{"compound": "trigonal C₂Ta₂VW", "space_group": "P3m1", "method": "PBEsol", "bulk modulus [GPa]": 273}
{"compound": "cubic O₃SeSr₄", "space_group": "Pm3̄m", "method": "PBE", "bulk modulus [GPa]": 62}
{"compound": "trigonal GaN₂Y", "space_group": "P3m1", "method": "PET-OMat-S (machine-learned potential)", "bulk modulus [GPa]": 121}
{"compound": "zircon-type O₄VY", "method": "PBEsol", "bulk modulus [GPa]": 138, "measured": "bulk modulus 138 GPa"}
{"compound": "monoclinic Mo₂TaW", "space_group": "P2/m", "method": "MACE-MPA-0 (machine-learned potential)", "bulk modulus [GPa]": 320}
{"compound": "cubic Cu₂GaSc", "space_group": "Fm3̄m", "system": "in the ScNi₂Ga lattice", "method": "PBEsol", "bulk modulus [GPa]": 163}
{"compound": "HfNbCSi", "space_group": "P4/mmm", "method": "PBEsol", "bulk modulus [GPa]": 182}
{"compound": "rock-salt ClK", "method": "LDA", "bulk modulus [GPa]": 25, "measured": "bulk modulus 18.4 GPa"}